* Zn₂Ti₃O [P4₁32]: r²SCAN E_f -1.15 eV per atom
* InPd₂O₄ [I4₁/a]: r2SCAN+rVV10 E_f -1.08 eV per atom